DFT results

orthorhombic RbCu$_{3}$Sc$_{2}$S$_{5}$ [Cmcm] / HSE / computed band gap E$_{g}$ 2.11 eV
tetragonal KGaZrCl$_{6}$ [P4$_{2}$nm] / r2SCAN+rVV10 / computed band gap E$_{g}$ 2.98 eV
tetragonal K$_{2}$IrBr$_{2}$Cl$_{4}$ [I4/mmm] / HSE / computed band gap E$_{g}$ 0.77 eV
orthorhombic V$_{2}$Fe$_{3}$Rh$_{3}$ [Pmmm] / r²SCAN / computed band gap E$_{g}$ 0.00 eV
monoclinic MnFe$_{3}$(PO$_{4}$)$_{4}$ [Pc] / HSE / computed band gap E$_{g}$ 3.39 eV
tetragonal EuRh$_{2}$Ge$_{2}$ [I4/mmm] / r²SCAN / computed band gap E$_{g}$ 0.00 eV
monoclinic Mg$_{2}$SbH [P2$_{1}$/m] / HSE / computed band gap E$_{g}$ 2.22 eV
orthorhombic BiMnAlO$_{5}$ [Pbam] / HSE / computed band gap E$_{g}$ 2.14 eV
tetragonal FeAl$_{2}$S$_{4}$ [I$\bar{4}$2m] / HSE / computed band gap E$_{g}$ 3.32 eV
tetragonal Rb$_{5}$CoO$_{2}$Se [P4/mmm] / HSE / computed band gap E$_{g}$ 2.17 eV
monoclinic C$_{2}$H$_{10}$O$_{3}$S [P2$_{1}$/c] / HSE / computed band gap E$_{g}$ 6.43 eV
tetragonal Tb$_{2}$Hf$_{2}$O$_{5}$S$_{2}$ [I4/mmm] / HSE (remark: 4f levels left out) / computed band gap E$_{g}$ 3.50 eV
monoclinic Sr$_{2}$PtBr$_{8}$ [C2/m] / HSE / computed band gap E$_{g}$ 2.18 eV
tetragonal SrMg$_{30}$ZnO$_{32}$ [P4/mmm] / HSE / computed band gap E$_{g}$ 5.66 eV
monoclinic K$_{2}$Cr$_{2}$O$_{7}$ [C2/c] / HSE / computed band gap E$_{g}$ 4.23 eV
monoclinic CsKWS$_{4}$ [P2$_{1}$/m] / HSE / computed band gap E$_{g}$ 2.89 eV
tetragonal Y$_{4}$IrIn$_{3}$ [P4/mmm] / r²SCAN / computed band gap E$_{g}$ 0.00 eV
monoclinic Rb$_{3}$TiSe$_{3}$ [C2/m] / r2SCAN+rVV10 / computed band gap E$_{g}$ 0.74 eV
hexagonal YCuZn [P$\bar{6}$m2] / r²SCAN / computed band gap E$_{g}$ 0.00 eV
monoclinic C$_{6}$H$_{6}$BNO$_{4}$ [P2$_{1}$/c] / HSE / computed band gap E$_{g}$ 3.45 eV
monoclinic SrIrF$_{6}$·2H$_{2}$O [P2$_{1}$/c] / HSE / computed band gap E$_{g}$ 2.20 eV
cubic NaIn$_{2}$CrF$_{6}$ [Fm$\bar{3}$m] / HSE / computed band gap E$_{g}$ 3.66 eV
monoclinic Na$_{2}$MgSn$_{2}$S$_{6}$ [C2/m] / HSE / computed band gap E$_{g}$ 2.58 eV
RbTl2AsBr6 [R-3, #148] / HSE / computed band gap E$_{g}$ 3.63 eV
orthorhombic RhSe [Cmcm] / HSE / computed band gap E$_{g}$ 0.00 eV
triclinic MgSnP$_{2}$O$_{7}$ [P$\bar{1}$] / r²SCAN / computed band gap E$_{g}$ 4.08 eV
Tl3Y3NpSe8 [R-3m] / HSE / computed band gap E$_{g}$ 1.32 eV
monoclinic Gd$_{2}$Si$_{2}$O$_{7}$ [P2$_{1}$/c] / HSE / computed band gap E$_{g}$ 6.44 eV
C7H7ClN2 [P-1] / r2SCAN+rVV10 / computed band gap E$_{g}$ 3.68 eV
TlScGeBr6 [P312] / HSE / computed band gap E$_{g}$ 3.48 eV
monoclinic Na$_{3}$Ca$_{2}$OsO$_{6}$ [C2/m] / r²SCAN / computed band gap E$_{g}$ 1.66 eV
orthorhombic Li$_{2}$CuInF$_{8}$ [Cmmm] / HSE / computed band gap E$_{g}$ 3.59 eV